Calculated properties

- TiPd (Pm-3m, cubic), in the HfPd lattice: MACE-MPA-0 (machine-learned potential) longitudinal speed of sound in a polycrystal 3.695 km/s, transverse speed of sound in a polycrystal 1.539 km/s, elastic Debye temperature 196.3 K
- marcasite-type OsSb2, +2% uniaxial deformation along [100]: LDA computed smallest direct gap 0.709 eV
- Ga3Al3N5P (P3m1, trigonal): PET-MAD-S 1.6 (machine-learned potential) formation energy -0.89 eV/atom
- VF2 (P42/mnm): HSE06 computed band gap 3.07 eV